## α-quartz silica, point defect C_{Si}, charge -1, spin 1/2, about C1 symmetry, nucleus: O with 1 C at 1.36 Å and 1 Si at 1.63 Å, 1.36 Å from the atom with the most spin, the lower in isotropic coupling's size of 2 such
PBEsol on HSE06 geometries results
remark: this charge is never the stable one
isotropic ¹⁷O HFCC: -3.75 MHz
axial component of the ¹⁷O hyperfine tensor, (A∥ − A_iso)/2: -18.0 MHz
¹⁷O CQ: -8.72 MHz
spin density integrated over the atom's Voronoi cell: 0.100 electrons

## Si(100)-(2×1), with one Cl on each dimer atom, PCl3 adsorbed, 1.18 nm² cell
r²SCAN+rVV10 results
change in the surface-normal dipole moment per cell on adsorption, positive if its positive end is on the vacuum side: -0.15 e Å
ZPE correction to E_ads: 0.01 eV
harmonic adsorption entropy at 250 °C and 1 bar: -148 J/(mol K)

## a 5-atom W cluster on bare wurtzite ZnO(10-10), lowest form found, unreacted with the surface
PBEsol results
remark: the same calculation in r2SCAN+rVV10 missed its lab check; a larger cell may hold a lower, longer shape; rests on an intact structure that is metastable against reacting with the surface
binding energy per atom relative to isolated adatoms (positive = bound): 3.50 eV
reaction energy for cluster(N) → cluster(N−1) + isolated adatom, all adsorbed: 4.54 eV
excess energy per atom relative to the bulk metal: 2.78 eV
average binding energy per atom of the supported cluster, free-atom reference (positive = bound): 6.36 eV
splitting energy into 3-atom + 2-atom adsorbed clusters: 4.51 eV

## unimolecular decomposition of VI₃(g) to VI₂(g) and I(g)
B2GP-PLYP-D3(BJ)//ωB97X-D3(BJ) results
remark: not checked against measurements; an electronic state is unsure
bond cleavage energy at 0 K: 2.12 eV

## amorphous InGaZnO₄, O atom (bonded to 2 In and 1 Ga; 2.98 Å from the defect) at an O vacancy holding one H (charge -1; as H on metal; the missing O was bonded to 2 In and 1 Ga; nearest metals Ga at 2.1 Å, Ga at 2.3 Å, In at 2.6 Å, In at 2.8 Å and In at 3.5 Å)
r2SCAN results
remark: not checked against measurements; a learned potential made the glass; it may ionize in a larger cell; metals trap two of the electrons, and in HSE06 such forms are almost never as stable as charge +1; without the cell's charged background, about 0.2 eV higher per unit of positive charge; with the core hole its sign may differ
initial-state O 1s binding energy relative to the average for oxygen in the defect-free film: -0.13 eV
initial-state O 1s core-level binding energy shift relative to the same atom in the defect-free structure: 0.03 eV

## the gas-phase dissociative ionization e⁻ + SiFCl3 → SiCl3⁺ + F + 2 e⁻
B2GP-PLYP-D3(BJ)//ωB97X-D3(BJ) results
remark: not checked against measurements
minimum energy thermochemically required for the reaction at 0 K: 14.37 eV

## hydroxylated α-Al2O3(0001), with 15.3 bridging OH per nm², after replacing 0.7 OH per nm² by F, 1.37 nm² cell
r²SCAN+rVV10 results
q_F from Bader charge analysis, averaged over added F with 2 Al in the first coordination shell: -0.91 e
mean F-Al bond length for added F bonded to 2 Al: 1.848 Å

## Pbcn-phase HfO₂ supercell with 6.25 Gd and 3.12 Ce substituents per 100 cation sites and 1.56 charge-compensating vacancies per 100 O sites, 0 GPa, Hf₂₉Gd₂CeO₆₃ quasirandom supercell, single configuration
r²SCAN+rVV10 results
average Bader charge of Gd: 2.23 e
average Bader charge of Hf: 2.73 e
average Bader charge of Ce: 2.44 e
average Bader charge of O: -1.36 e

## an N dangling bond (backed by three Ga) with S in place of the N near the interface of SiO2 on the polar faces of GaN, 1.0 Å into the GaN from interface 2, the N face, (000-1), of GaN against SiO2
HSE06 results
remark: one site in one model; this method missed its lab check
isotropic S-33 hyperfine coupling constant of the atom with the largest spin density, charge state +1: 133.9 MHz

## amorphous In-Ga-Zn-O (In:Ga:Zn = 4:2:3), O atom (bonded to 2 In, 1 Ga and 1 Zn; 2.26 Å from the defect) at an O vacancy holding one H (charge +1; as H on metal; the missing O was bonded to 2 In and 2 Ga; nearest metals Ga at 1.8 Å, Ga at 2.1 Å, In at 2.5 Å, In at 2.5 Å and Zn at 3.2 Å)
r2SCAN results
remark: such values missed their lab check; a learned potential made the glass
¹⁷O quadrupolar coupling constant C_Q: 2.81 MHz
EFG asymmetry parameter η: 0.71

## gaseous ScH3, name: scandium trihydride
ωB97M-V//ωB97X-D3(BJ) results
remark: not checked against measurements
ionisation energy (vertical): 10.10 eV
adiabatic IP (cation undergoes rearrangement): 7.25 eV
electron affinity (vertical): 0.63 eV
adiabatic electron affinity (EA_a): 0.90 eV
vertical detachment energy of the anion: 1.12 eV

## CHOH on the Sc/Si-terminated ScSi(010) surface (c < a < b setting)
rev-vdW-DF2 results
net adsorbate charge (Bader partitioning of the electron density): -1.12 e
ΔΦ upon adsorption (1 adsorbate per 1.16 nm²): 0.26 eV
highest-frequency harmonic mode of the adsorbate: 3367 cm-1